Q: What does RPBE//rev-vdW-DF2 give for CH3CH2I(ads) → CH3CHI(ads) + H(ads) on Ru(0001) at an O precoverage of 9.8 nm⁻² (A = 1.02 nm²) (remark: the layer rearranges into a higher form than its reference, and a lower one may exist)?
A: The activation barrier from the adsorbed reactant is 1.79 eV and the reverse activation barrier from the separately adsorbed products is 0.72 eV.

Q: What does rev-vdW-DF2 give for Al(C2H5)I2* → AlI2* + C2H5* on the Al/Cu-terminated η2-CuAl(001) surface, indexed with b < c < a (remark: this method missed its lab check)?
A: The activation barrier from the adsorbed reactant is 0.56 eV and the energy of the transition state relative to the gas-phase reactant is -1.77 eV.